DFT results

According to HSE, a C dangling bond (three Si back bonds) near the interface of SiO₂ with the polar faces of 4H-SiC (0.8 Å into the 4H-SiC from interface 2, the C face, (000-1), of 4H-SiC against SiO2, total charge 0, reaction: C• + H2S → C-SH + H) (remark: one path at one site in one model; the bonds that change differ from those named; the end is hardly a minimum; not checked against measurements) has a formation energy of the final state from the neutral dangling bond and gas-phase H₂S of 2.70 eV.